Within LDA, ZrTiSi₂ in Pmc2₁, no. 26 (remark: doubtful: it includes the strain energy of another functional's geometry) is found to have an energy relative to the Pmn21 structure of 23.33 meV/atom. SrS2 in Immm (on the lattice of BaS2) was studied in HSE06 (remark: doubtful: two programs disagree under PBEsol), where its lowest optical phonon at the zone centre (negative if imaginary) equals 82.33 cm⁻¹. ZrPbTe in P4/nmm, no. 129 was studied in N12-SX, where its computed band gap equals 0.00 eV. IrSb in P63/mmc (+3.6% uniaxial strain along [1-100]) was studied in LDA, where its lowest optical phonon at the zone centre (negative if imaginary) equals 27.50 cm⁻¹.